Compound, System, Functional, Remark, Result
In-Zn-O in the amorphous phase (In:Zn at. ratio 1:2), "O atom (bonded to 1 In and 3 Zn; 3.40 Å from the defect) at an O vacancy (charge +2; the missing O was bonded to 2 In and 2 Zn; nearest metals Zn at 2.2 Å, Zn at 2.7 Å, In at 2.8 Å, In at 3.0 Å and Zn at 3.1 Å)", HSE06 on r2SCAN geometries, such values missed their lab check; a learned potential made the glass, ¹⁷O C_Q -3.17 MHz
"rearranged form of bare β-Si3N4(0001), after replacing 1.3 N per nm² by 3 Br each", "removal of one surface atom as SiBr4(g), 1.50 nm² cell", RPBE//r2SCAN+rVV10, "not checked against measurements; a rebuilt layer, which a real surface needn't reach; an upper bound", "E_removal (easiest site found, any ligands from the surface) 7.36 eV"
(101) face of alpha-cristobalite SiO2 carrying 4.9 hydroxyls per square nanometre as single silanols, "C atom (in C8H17CoN2; bonded to 2 N and C) of the adsorbed product of the step O-H* + Co(iPr-amd)2 → O-Co(iPr-amd)* + HiPr-amd (iPr-amd = N,N'-diisopropylacetamidinato), coverage 0.61 × 10¹⁴ cm⁻²", HSE06 ΔSCF on r2SCAN+rVV10 geometries, "not checked against measurements; the product may have lower forms; less sure, as electrons probably drifted into a level that the hole pulls down", C 1s CLS relative to C coordinated to 4 H in an isolated CH4 molecule 1.39 eV
"hydroxylated α-Al2O3(0001), with 15.3 bridging OH per nm²", "reaction O-H* + Ni(acac)2 → O-Ni(acac)* + Hacac (first ligand exchange), 1.37 nm² cell", RPBE//r2SCAN+rVV10, not checked against measurements; a structure isn't fully relaxed, adsorption energy of the reactant before it reacts (negative values mean binding) 0.56 eV